Simulation summary

- WMoO2S2 in P-6m2, +1% biaxial strain in the (0001) plane: PBE+D3(BJ) lattice strain perpendicular to the (0001) planes -0.372 %
- 4H-germanium, +1.5% isotropic strain within the (0001) plane: DFT-PBEsol lattice strain perpendicular to the (0001) planes -0.585 %